crystal	system	method	remark	O 1s binding energy shift in the initial-state approximation, relative to the O mean in the pristine film [eV]	O 1s binding energy shift in the initial-state approximation, relative to the same atom without the defect [eV]
amorphous InGaZnO4 of low density (5.24 g/cm³)	O atom (bonded to 1 In, 1 Ga and 2 Zn; 3.69 Å from the defect) at interstitial H (charge -1; as a hydroxyl; nearest metals In at 2.6 Å, In at 2.6 Å, Ga at 2.7 Å, Ga at 2.8 Å and In at 2.8 Å)	DFT (r2SCAN)	not checked against measurements; a learned potential made the glass; metals trap two of the electrons, and in HSE06 such forms are almost never as stable as charge +1; without the cell's charged background, about 0.2 eV higher per unit of positive charge; with the core hole its sign may differ	0.07	0.07